Calculated properties

With r2SCAN meta-GGA, we obtain for CoAl5(BO3)6 (No. 2) a total magnetic moment per atom of 0.00 Bohr magnetons per atom.